DFT results

Q: What does HISS give for an O vacancy near the interface of SiO2 on the polar faces of 4H-SiC (2.6 Å into the amorphous SiO2 from interface 1, the Si face, (0001), of 4H-SiC against SiO2) (remark: one site in one model; the same calculation in HSE06 missed its lab check)?
A: The transition level above valence band of 4H-SiC (+2/0) is 0.97 eV.

Q: What does r2SCAN give for V_Si near the Al2O3/4H-SiC(0001) interface (5.9 Å into the 4H-SiC from interface 1, the Si face, (0001), of 4H-SiC against Al2O3, at a site bonded to 4 C) (remark: one site in one model; the defect moves or rebonds away from this site; the same calculation in HSE06 missed its lab check)?
A: The transition level above valence band of 4H-SiC (+2/+1) is 0.97 eV, the transition level above valence band of 4H-SiC (+1/0) is 1.63 eV and the transition level above valence band of 4H-SiC (0/-1) is 1.22 eV.